{"formula": "gaseous HfHF", "case": "name: fluorohydridohafnium", "xc": "PBE0-D3(BJ)//ωB97X-D3(BJ)", "relative electronic energy of the triplet (singlet = 0) [eV]": 0.23}
{"formula": "InGaZnO₄ (amorphous, bare surface)", "case": "F atom (in ClF2; bonded to Cl) of reacted ClF3 (split into ClF2 (on In and O) and F (on Zn)), surface concentration Γ = 0.86 nm⁻²", "xc": "r2SCAN on r2SCAN+rVV10 geometries", "remark": "one small patch, and a learned potential made the glass; other products may be lower; less sure, as electrons probably drifted into a level that the hole pulls down", "net Bader charge of the core-ionized fluorine atom, core-hole charge included [e]": 0.10, "number of electrons gained by the adsorbate on core-hole formation from Bader analysis, which overestimates the charge transfer": 0.42}
{"formula": "the reaction N2H4* → NH2NH* + H* on Mo(321)", "xc": "harmonic transition-state theory on r2SCAN+rVV10//rev-vdW-DF2", "remark": "the same calculation in rev-vdW-DF2 missed its lab check on barriers", "log10 of the rate constant of the forward reaction in s⁻¹ at 200 °C": 7.8, "log10 of the rate constant of the forward reaction in s⁻¹ at 300 °C": 8.7, "log10 of the rate constant of the forward reaction in s⁻¹ at 400 °C": 9.3, "log10 k_b (s⁻¹ per site, unit coverages) at 300 °C": -2.9, "log10 of the reaction probability per gas-surface collision at 300 °C": 0.0}
{"formula": "surface-fluorinated β-Ga₂O₃(010), 11.6 F nm⁻²", "case": "ligand transfer F* + Hhfac → hfac* + HF, which hands hfac to a top Ga atom (originally bonded to 3 F and 2 O), simulation cell with a 1.37 nm² cross-section parallel to the surface", "xc": "transition-state theory on r2SCAN+rVV10", "remark": "this method missed its lab check on barriers; a lower path may exist; the products lie above the transition state; the surface is metastable, as it has a lower form", "log10 of the rate constant (s⁻¹) from the adsorbed state at 150 °C": 5.2, "log10 of the rate constant (s⁻¹) from the adsorbed state at 250 °C": 6.6, "log10 of the rate constant (s⁻¹) from the adsorbed state at 350 °C": 7.5}
{"formula": "adsorbed CH₂CO on Rh(211)", "xc": "detailed balance with unit sticking on optB88-vdW//rev-vdW-DF2", "remark": "the same calculation in rev-vdW-DF2 missed its lab check on binding energies", "log₁₀ of the desorption rate coefficient in s⁻¹ at 200 °C": -2.4, "log₁₀ of the desorption rate coefficient in s⁻¹ at 300 °C": 1.2, "log₁₀ of the desorption rate coefficient in s⁻¹ at 400 °C": 3.7}
{"formula": "silicon-I", "case": "substitutional Mg, total magnetization (μB): 3 for q = +1, 2 for q = 0", "xc": "HISS", "remark": "the spin is unsure; such values missed their lab check", "Franck–Condon relaxation energy in charge state +1 after a vertical transition from charge state 0 [eV]": 0.17, "mean number of phonons emitted (Huang–Rhys factor) on relaxing in charge state +1 from the charge 0 geometry": 6.3, "ħΩ (charge +1, +1/0 configuration coordinate) [meV]": 28, "Franck–Condon relaxation energy in charge state 0 after a vertical transition from charge state +1 [eV]": 0.18, "mean number of phonons emitted (Huang–Rhys factor) on relaxing in charge state 0 from the charge +1 geometry": 6.0, "ħΩ (charge 0, +1/0 configuration coordinate) [meV]": 30}
{"formula": "a-SiO₂ (4.1 Si-CH₃/nm²)", "case": "etch step (*O)2Si(CH3)2 + HF(g) + NH3(g) → (*O)2SiF(CH3) + CH4(g) + NH3(g) (HF replacing CH3, with NH3 as the proton's relay), reacting Si: initial d(Si-O) = 1.64, 1.65 Å, d(Si-C) = 1.84, 1.85 Å, 1.84 Å bond broken, 1.45 nm² supercell", "xc": "RPBE//r2SCAN+rVV10", "remark": "not checked against measurements; one patch of a glass that a learned potential made; one site of one small amorphous model", "coadsorption energy E_coads of both reactant molecules (negative = bound) [eV]": -0.56, "net energy change from separated reactants to separated products at the best site located [eV]": -2.57}
{"formula": "(110)-oriented rutile TiO₂ whose chlorinated surface holds 2.6 terminal and 2.6 bridging Cl ligands per square nanometre", "case": "etch step *TiCl2 + HCl(g) → *TiCl2-Cl + H (on 1 O) (HCl splitting its H-Cl bond), before the step, one Ti at the site has bonded neighbors O at 1.83, 1.84, 1.96, 2.01 Å and Cl at 2.47, 2.50 Å, simulation cell area 1.15 nm²", "xc": "ωB97M-V//r2SCAN+rVV10", "remark": "not checked against measurements; a higher saddle may lie on the way; includes the strain of a crowded layer; other bonds change too; sensitive to the slab's thickness; the product isn't quite the equation's; the saddle covers only a later part of the step; the saddle covers only part of the step", "transition-state energy relative to the final state, E_TS − E_FS [eV]": 1.00}
{"formula": "cubic Sc₃TlB", "sg": "#221", "case": "r2SCAN-relaxed structure", "xc": "r2SCAN + Boltzmann transport with a constant mean free path", "remark": "not checked against measurements", "orbital magnetoresistance with the field perpendicular to the current (three-axis average, field × mean free path = 100 T nm) [%]": 0.37, "orbital magnetoresistance with the field perpendicular to the current (three-axis average, field × mean free path = 1000 T nm) [%]": 11, "longitudinal orbital MR ratio [ρ(B) − ρ(0)]/ρ(0) at Bℓ = 100 T nm, three-axis mean [%]": 0.12, "longitudinal orbital MR ratio [ρ(B) − ρ(0)]/ρ(0) at Bℓ = 1000 T nm, three-axis mean [%]": 3.9}
{"formula": "amorphous Si₃N₄ film surface with NH₂ and NH site densities of 4.3 and 4.3 nm⁻², respectively", "case": "reaction N-H* + MoCl5 → N-MoCl4* + HCl at a full inhibitor layer of acetic acid (bound by AcOH + NH2* → C2H3O2* + NH3; 4.3 per nm²), less one molecule per cell,, 10 Pa gas pressure, 1.16 nm² cell", "xc": "transition-state theory on rev-vdW-DF2//r2SCAN+rVV10", "remark": "not checked against measurements; a higher saddle may lie on the way; from a constrained structure, not a true saddle; its edge-sharing tetrahedra may be unusually reactive; one patch of a glass that a learned potential made; the slab has a lower form; with estimated vibrations", "Arrhenius E_a of the reaction from the adsorbed state at 400 °C [eV]": 0.56, "log k (base 10, k in s⁻¹) for the surface reaction from the adsorbed state at 400 °C": 9.0, "log10 of the reaction probability at 400 °C": -1.8}
{"formula": "fragmentation pathway [ReS₂]⁺ → ReS + [S]⁺ (gas phase)", "xc": "ωB97M-V//ωB97X-D3(BJ)", "remark": "not checked against measurements; a ground state's spin is unsure", "fragmentation energy at 0 K [eV]": 6.90}
{"formula": "gaseous C10H14 (SMILES C=C1C(C)=C(C)C(C)=C1C)", "xc": "ωB97M-V//ωB97X-D3(BJ)", "remark": "not checked against measurements", "adiabatic ionisation potential (AIP) [eV]": 7.05}
{"formula": "adsorption system of MoF₆ on hydroxylated HfO₂(1̄11) (monoclinic phase), 2.3 terminal and 2.3 bridging OH nm^-2", "case": "not dissociated, surface concentration 0.76E14 cm-2", "xc": "r2SCAN+rVV10", "remark": "partly dissociated, with a bond stretched by over 18%", "shortest adsorbate–surface F–Hf distance [Å]": 2.08, "shortest adsorbate–surface Mo–O distance [Å]": 1.95, "length of the shortest O-H···F H-bond, measured from the surface H atom to the acceptor [Å]": 2.17, "largest Mo-F bond length change upon adsorption [Å]": 0.346}
{"formula": "N-precovered Ru(0001) (3.9 N per nm²) with adsorbed CH₂CNC", "case": "1.02 nm² of surface per periodic cell", "xc": "r2SCAN+rVV10//rev-vdW-DF2", "remark": "the same calculation in rev-vdW-DF2 missed its lab check on clean surfaces; the layer rearranges into a higher form than its reference, and a lower one may exist; the search may have missed a lower arrangement of the layer", "E_form (ref. CH₄(g), NH₃(g), H₂(g)) [eV]": 4.80, "change in adsorption energy relative to the clean surface (positive = weaker binding) [eV]": 0.67}
{"formula": "Al₂O₃ (amorphous, 7.2 surface OH per nm²)", "case": "O atom (bonded to C, and to Al of the surface) of intact adsorbed CoCp(CO)2, surface concentration Γ = 0.90 nm⁻²", "xc": "r2SCAN ΔSCF on r2SCAN+rVV10 geometries", "remark": "its lab check passed, but had no case like this; one small patch, and a learned potential made the glass; the surface is metastable, as it has a lower form", "O 1s binding energy (referenced to the vacuum level of the adsorbate-free surface, calibrated to one measured line) [eV]": 539.21, "O 1s core-level shift with respect to the substrate line [eV]": 3.17, "ΔBE_initial(O 1s) vs. substrate peak [eV]": 3.34, "final-state term of ΔE_B(O 1s) relative to the substrate peak [eV]": -0.17}
{"formula": "gas-phase reaction Sn(guan)2 → Sn(guan) + guan", "case": "guan: N,N'-diisopropyl-2-dimethylamidoguanidinato", "xc": "ωB97M-V//PBE0-D3(BJ)", "remark": "not checked against measurements", "bond dissociation enthalpy, ΔH_298 [kJ mol⁻¹]": 301.0, "ΔG_r at 298 K and 1 bar [kJ mol⁻¹]": 230, "ΔG_r at 500 K and 1 bar [kJ mol⁻¹]": 180, "ΔG_r at 700 K and 1 bar [kJ mol⁻¹]": 131}
{"formula": "amorphous oxide of In and Zn in the atomic ratio 1:1", "case": "O atom (bonded to 3 In and 1 Zn at 2.12 to 2.32 Å), quenched sample no. 4, free of defects", "xc": "r2SCAN with semicore states", "remark": "such values missed their lab check; a learned potential made the glass", "NQCC C_Q for ¹⁷O [MHz]": 2.98}
{"formula": "wurtzite GaN in which Mg replaces 12.5% of the cations and 4.17% of the N sites are left vacant for charge compensation", "case": "fully relaxed, single Ga₄₂Mg₆N₄₆ SQS", "xc": "r2SCAN+rVV10", "CN_eff(Ga)": 3.9, "average bond length of Ga [Å]": 1.943, "CN_eff(Mg)": 3.2, "average bond length of Mg [Å]": 1.996, "CN_eff(N)": 4.0, "average bond length of N [Å]": 1.948}
{"formula": "Cl2 adsorbed on 4H-SiC(0001), with one OH on each top Si atom", "case": "coverage 1.02 per nm², intact", "xc": "r2SCAN+rVV10", "remark": "an idealized termination", "minimum nonbonded Cl(ads)···O(surf) distance [Å]": 2.64, "largest change in d(Cl–Cl) from the free to the adsorbed molecule [Å]": 0.018}
{"formula": "interstitial O at the asymmetric 35.4° grain boundary (1 -4 1)/(-11 -4 5) (Σ27) in bcc W", "case": "site ranked 1 of 88 from the most stable by a learned potential, 0.78 solute atoms per nm²", "xc": "r2SCAN + Landauer transport", "remark": "this method missed its lab check on pure metals' clean boundaries", "RA_doped − RA_clean [fΩ m²]": 0.083, "area-normalized resistance [fΩ m²]": 1.54, "mean probability of electron backscattering into the (1 4̄ 1) grain for incidence from that grain [%]": 57.3, "mean probability of electron backscattering into the (1̄1 4̄ 5) grain for incidence from that grain [%]": 56.3, "G/A (Landauer) [×10¹⁵ S/m²]": 0.3699}
{"formula": "gallium arsenide", "sg": "#216", "case": "ordered substitutional alloy with Ge occupying 1/8 of the Ga sites, modeled as electrically neutral Ga₇GeAs₈ in a F4̄3m cell", "xc": "r2SCAN meta-GGA", "average lattice constant a (per host unit cell) [Å]": 5.705, "ΔV per Ge atom vs. the undoped host [Å3]": 6.9}
{"formula": "gas-phase oxidative addition Pt(CH3)2(cod) + HCl → PtH(CH3)2(cod)Cl", "case": "cod: 1,5-cyclooctadiene", "xc": "r2SCAN-D4//ωB97X-D3(BJ)", "remark": "the same calculation in ωB97M-V missed its lab check on transition metals' reaction enthalpies; a species has a lower, rearranged form; the path may end in a higher isomer of the product", "Δ_rH(298 K) [kJ mol⁻¹]": -17.6}
{"formula": "CaF2-type nickel disilicide", "case": "As on the Si site", "xc": "DFT (PBEsol)", "remark": "not checked against measurements", "triply degenerate eigenvalue of the elastic dipole tensor (> 0 for dilatation of the crystal) [eV]": 5.1}
{"formula": "clean Ge(001)-2×1", "case": "band of the Si-Si stretch of SiH3 bonded to Si (one mode per cell) at the reacting site after the step Si2H6(g) → Si2H5* + H* (at neighbouring atoms of two dimers in one row (bare Ge and bare Ge)), 2.6 nm² cell", "xc": "rev-vdW-DF2", "remark": "the product may have lower forms", "harmonic frequency [cm⁻¹]": 418}
{"formula": "zinc-blende indium phosphide", "sg": "#216", "case": "In self-interstitial, net charge +2, spin state S = 1/2, defect symmetry ~Td", "xc": "DD-PBE0 on HSE06 geometries", "combined contribution of all indium atoms to the net spin magnetisation [electrons]": 0.55, "combined contribution of all phosphorus atoms to the net spin magnetisation [electrons]": 0.45}
{"formula": "monoclinic ZrO2", "sg": "P21/c", "case": "Re on Zr's site, net spin 2 μB at charge -1 and 1 μB at charge -2, in a metastable form at charge -2", "xc": "HSE06 + one-dimensional multiphonon theory", "remark": "one charge is never the lowest (negative U); the carrier changes its orbital on the way; from an extrapolated curve; such values missed their lab check badly, and real capture can be far faster", "direct non-radiative multiphonon capture cross-section for electrons at 300 K, defect initially in charge state -1 [cm²]": 4.1e-19, "direct non-radiative multiphonon capture cross-section for electrons at 150 K, defect initially in charge state -1 [cm²]": 4e-22, "direct non-radiative multiphonon capture cross-section for electrons at 450 K, defect initially in charge state -1 [cm²]": 6.8e-18, "direct multiphonon electron capture coefficient at 300 K for the defect in charge state -1 [cm³/s]": 2.8e-12, "activation energy of the electron capture cross-section near 300 K, charge state -1 [eV]": 0.21}
{"formula": "tetragonal diplatinum silicide", "sg": "#139", "case": "Pt self-interstitial", "xc": "r2SCAN + defect scattering theory", "remark": "not checked against measurements; may depend on the cell's size; spin-orbit coupling would change it", "Tr(Δρ_0)/(3c) (c → 0) [μΩ cm per at.%]": 14.3, "specific residual resistivity along the a axis (dilute limit) [μΩ cm per at.%]": 16.4, "c-axis residual resistivity per atomic percent in the dilute limit [μΩ cm per at.%]": 10.1}
{"formula": "antipolar orthorhombic (Pbca) ZrO₂ doped with 18.8 cat.% Sm, charge-compensated by oxygen vacancies on 4.69% of the O sites", "case": "fully relaxed, single Zr₂₆Sm₆O₆₁ SQS", "xc": "r2SCAN+rVV10", "remark": "not checked against measurements; the polar phase is strongly distorted; a more distorted form of the stress-free antipolar phase is lower", "relative energy (polar Pca2_1 phase = 0) [meV per formula unit]": -1.2}
{"formula": "SiBr₄ adsorbate on a Mo/Si-terminated (110) slab of tetragonal MoSi₂", "xc": "detailed balance with unit sticking on r2SCAN+rVV10//rev-vdW-DF2", "remark": "the same calculation in rev-vdW-DF2 missed its lab check on binding energies", "log₁₀ of the desorption rate coefficient in s⁻¹ at 200 °C": -8.1, "log₁₀ of the desorption rate coefficient in s⁻¹ at 300 °C": -3.9, "log₁₀ of the desorption rate coefficient in s⁻¹ at 400 °C": -1.0}
{"formula": "cubic cobalt aluminide", "sg": "#221", "case": "suspended 0.84 nm diameter [111]-oriented nanowire, 24 atoms per unit cell, composition Al₁₂Co₁₂, T = 300 K, transport along the wire axis", "xc": "RPBE on rescaled PBEsol geometries", "remark": "not checked against measurements", "ballistic conductance G_b [G₀]": 5.54, "area-normalized ballistic conductance [×10¹⁵ S/m²]": 0.752, "ballistic conductance per unit area normalised by its bulk value": 1.78, "conductivity ratio σ/σ_bulk assuming equal, constant relaxation times": 1.11, "percentage of ballistic conductance carried by majority-spin electrons [%]": 40}
{"formula": "wurtzite AlN co-doped with Mg (16.7% of cation sites) and Hf (16.7% of cation sites)", "case": "fully relaxed, single Al₃₂Mg₈Hf₈N₄₈ SQS, single domain", "xc": "HSE06 hybrid DFT", "remark": "not checked against measurements", "elastic modulus C11 [GPa]": 312, "elastic modulus C12 [GPa]": 139, "elastic modulus C13 [GPa]": 122, "elastic modulus C33 [GPa]": 228, "elastic modulus C44 [GPa]": 102}
{"formula": "In-Ga-Zn oxide (amorphous, 2:2:1 metal atomic ratio)", "case": "O atom (bonded to 2 In and 2 Zn; 3.08 Å from the defect) at interstitial H (charge -1; as a hydroxyl; nearest metals Zn at 2.5 Å, In at 2.7 Å, In at 2.8 Å, Ga at 2.9 Å and Zn at 2.9 Å)", "xc": "HSE06 on r2SCAN geometries", "remark": "such values missed their lab check; a learned potential made the glass; it may ionize in a larger cell; metals trap two of the electrons, and in HSE06 such forms are almost never as stable as charge +1; includes a lasting rearrangement of the glass; the sign means little, as η is near 1", "NQCC C_Q for ¹⁷O [MHz]": 2.61}